Simulation summary

crystal; symmetry; case; functional; remark; result
wurtzite aluminum nitride; P63mc, No. 186; sodium-for-aluminum substitution (Na_Al), charge 0, spin 1, about Cs symmetry, nucleus: Al with 4 N at 1.87 to 1.88 Å, 1.88 Å from the atom with the most spin, mean of 2 alike; HSE06; -; "²⁷Al quadrupolar coupling constant 3.90 MHz; asymmetry parameter of the electric-field-gradient (EFG) tensor 0.74; Voronoi spin population of the atom -0.003 electrons; s-projected spin magnetization within the atom's PAW sphere -0.003 electrons; p contribution to the site's PAW-sphere spin magnetisation -0.006 electrons; integrated d spin density inside the atomic PAW sphere 0.004 electrons"
water-induced rupture of the Ge–Ge bond in the model germanium cluster Ge(OH)3-GeH3 with the aid of NH3 in aqueous medium; -; associative pathway, 3 additional explicit waters, etchant concentration 1 mol/L; ωB97M-V/C-PCM//B3LYP-D4; "this method missed its lab check; ωB97M-V's barriers for Ge and SiGe are far above those from measured etch rates"; "Gibbs free energy barrier at 25 °C (largest rise from the reactants or any preceding minimum) 102.8 kJ mol⁻¹; log10 k (Eyring, per bond, k in s⁻¹, 25 °C, 1 M etchant) -5.2"
clean Si(001)-(2×1) under +3.0% biaxial strain; -; neutral Sn atom on Si's site, slab model with a 2.51 nm² lateral cell; rev-vdW-DF2//r2SCAN+rVV10; r2SCAN+rVV10 missed its lab check; "E(top layer) − E(layer 9) -0.92 eV; segregation energy from layer 9 to layer 2, negative if favorable -0.32 eV; ΔE(9→3) between dimer rows, negative when favorable -0.37 eV; segregation energy from layer 9 to layer 3 (beneath a dimer row), negative if favorable -0.08 eV; fourth-layer segregation energy between the dimer rows, referenced to the ninth layer, negative if favourable -0.25 eV; energy of the atom in the fourth layer under a dimer row relative to the ninth layer 0.13 eV"
hydroxylated monoclinic HfO2 (-111) facet with 2.3 terminal OH and 2.3 μ-OH groups per nm²; -; "C atom (in C4H12N2Zr; bonded to 3 H and N; one of 4 alike) of the adsorbed product of the step O-H* + O-Zr(NMe2)3* → (O)2Zr(NMe2)2* + HNMe2 (earlier: Zr(NMe2)4 binds at O-H and loses NMe2 as HNMe2), adsorbed at an areal density of 0.76/nm²"; r2SCAN ΔSCF on r2SCAN+rVV10 geometries; "not checked against measurements; the product may have lower forms"; "C 1s chemical shift relative to C bonded to 3 H and N in gaseous tetrakis(dimethylamido)zirconium, averaged over 8 such atoms -0.40 eV; initial-state part of the C 1s shift (relative to C bonded to 3 H and N in gaseous Zr(NMe2)4, a mean over 8 such atoms) 0.42 eV; final-state contribution to the C 1s core-level binding-energy shift relative to C bonded to 3 H and N in gas-phase Zr(NMe2)4, averaged over 8 such atoms -0.82 eV"
gaseous SiMe2(iPr); -; name: isopropyldimethylsilicon; binary-encounter-Bethe (BEB) theory on G0W0 levels//ωB97X-D3(BJ); not checked against measurements; "electron-impact TICS at 50 eV 18.8 Å²; electron-impact TICS at 70 eV 19.4 Å²; electron-impact TICS at 100 eV 18.5 Å²; electron-impact TICS at 200 eV 14.3 Å²; electron-impact TICS at 500 eV 8.15 Å²; electron-impact TICS at 1000 eV 4.89 Å²"
Si(CH3)(OH)2–OSiH3 + F⁻(aq) (Si–O cleavage, low-k OSG cluster model); -; associative pathway, 4 additional explicit waters, etchant concentration 1 mol/L; r2SCAN-D4/SMD//B3LYP-D4; "this method missed its lab check; the change with temperature is unreliable"; log10 k (Eyring, per bond, k in s⁻¹, 80 °C, 1 M etchant) 3.2
non-crystalline In–Ga–Zn oxide with [In]:[Ga]:[Zn] = 1:4:1; -; "Zn atom (neighbours O at 1.94, 1.98, 2.01 and 2.10 Å; nearest metal Ga at 2.90 Å; 2.41 Å from the defect) at interstitial H (charge +1; as a hydroxyl; nearest metals Zn at 2.4 Å, In at 2.7 Å, In at 2.8 Å, Zn at 2.9 Å and Ga at 3.2 Å)"; r²SCAN; "not checked against measurements; a learned potential made the glass; without the cell's charged background, about 0.2 eV higher per unit of positive charge; with the core hole its sign may differ"; "Zn 1s BE shift (initial state only) vs. mean Zn BE of the defect-free film 0.49 eV; initial-state contribution to the Zn 1s binding energy shift, referenced to the same atom with no defect present 0.36 eV"
CaF2 (calcium fluoride); Fm-3m, No. 225; yttrium-for-calcium substitution adjacent to an oxygen-for-fluorine substitution (Y_Ca–O_F), most favourable atomic arrangement for each defect charge; DD-r2SCAN; not checked against measurements; "ε(0/1+) − E_v 5.75 eV; pressure coefficient of the (+1/0) charge transition level with respect to the valence band edge -12 meV/GPa; d(E_C − E_T)/dp, +1/0 level 83 meV/GPa"
polar tetragonal (P4mm) BaTiO3(001) slab between the (001) faces of two short-circuited platinum electrodes; -; 17 cation planes, TiO2-terminated, fcc Pt strained to the film, abrupt single-domain model, Al in place of all the outermost cations at the top interface, polarized toward the top interface; LDA on r2SCAN+rVV10 geometries; "the same calculation in HSE06 missed its lab check; carriers spilled into the film in r2SCAN+rVV10, so barriers and fields reflect a pinned band edge, not the interface"; "electron SBH at the interface on the tail side of the polarization vector 0.22 eV; electron Schottky barrier height with polarization pointing toward the interface -0.25 eV; hole Schottky barrier height with polarization pointing away from the interface 1.54 eV; p-type SBH (polarization into the interface) 2.02 eV"
anatase TiO2; I41/amd; N on O's site, net spin 1 μB at charge 0 and 0 μB at charge -1; r2SCAN + one-dimensional multiphonon theory with HSE06 coupling; "one charge is never the lowest (negative U); the host also self-traps holes; from an extrapolated curve; other routes probably dominate; such values missed their lab check badly, and real capture can be far faster"; direct multiphonon-emission cross section for valence-band hole capture at 300 K, q = -1 2.1e-14 cm²
hexagonal boron nitride; -; boron antisite on the nitrogen site adjacent to a boron antisite on the nitrogen site (B_N–B_N), at the measured lattice, charge -1, spin 1/2, about Cs symmetry, nucleus: B with 1 N at 1.38 Å and 2 B at 1.56 Å, 1.56 Å from the atom with the most spin; HSE06; in a test radical the isotropic part was over 25% off the all-electron value; "¹¹B Fermi contact term A_iso -13.5 MHz; ¹¹B anisotropic hyperfine constant b (A∥ = a + 2b) 6.59 MHz"
BeO in the layered hexagonal phase, with the layers constrained to be flat; -; at the equilibrium lattice parameters; LDA; not checked against measurements; ΔE relative to wurtzite 335.1 meV per formula unit